DFT results

With r²SCAN+rVV10, we obtain for butanal adsorbed on a-HfO2 with an OH site density of 6.7 sites/nm² (surface cell area 1.19 nm²) (remark: not checked against measurements; one patch of a glass that a learned potential made) a molecular adsorption energy (negative if bound) of -1.22 eV.

Calculations on MoCl5 adsorbed on a full inhibitor layer of 3-hexyne (bound by hexyne → C6H9* + ½ H2; 2.7 per nm²) on clean Cu(111) (surface cell area 1.48 nm²) with r²SCAN+rVV10 (remark: not checked against measurements) yield a molecular adsorption energy (negative if bound) of -2.06 eV.